First-principles data

Task: estimate the r2SCAN + spin-orbit coupling result for α-RbN3.
Answer: valence-band spin splitting 0.00 meV, valence-band spin-splitting coefficient α 0.00 eV Å, conduction band spin-splitting energy 0.00 meV and conduction-band spin-splitting coefficient α 0.00 eV Å

Q: What does r2SCAN + spin-orbit coupling give for tetragonal Cs2CuBrCl6 [I4/mmm]?
A: The valence-band spin splitting is 0.00 meV, the valence-band spin-splitting coefficient α is 0.00 eV Å, the conduction band spin-splitting energy is 0.00 meV and the conduction-band spin-splitting coefficient α is 0.00 eV Å.

Task: estimate the r2SCAN + spin-orbit coupling result for monoclinic Na3BS3 [C2/c].
Answer: valence-band spin splitting 0.00 meV, valence-band spin-splitting coefficient α 0.00 eV Å, conduction band spin-splitting energy 0.00 meV and conduction-band spin-splitting coefficient α 0.00 eV Å

Q: What does r2SCAN + spin-orbit coupling give for LiPa2TaO8 [Cmmm]?
A: The valence-band spin splitting is 0.00 meV, the valence-band spin-splitting coefficient α is 0.00 eV Å, the conduction band spin-splitting energy is 0.00 meV and the conduction-band spin-splitting coefficient α is 0.00 eV Å.